Within r²SCAN, a single interstitial Y atom in a-TiO2 (defect charge +3, ensemble average over cells) (remark: not checked against measurements; a learned potential made the glass; a lower path may be missing) is found to have an energy barrier to migrate 10 Å from the most stable site of 3.25 eV.
an extra Ag atom in amorphous GeSe2 (charge +1, mean over cells) was studied in r2SCAN+rVV10 on r2SCAN geometries (remark: not checked against measurements; a learned potential made the glass; the guest binds to a flaw of the glass in some cells), where its energy barrier to migrate 10 Å from the most stable site equals 0.61 eV.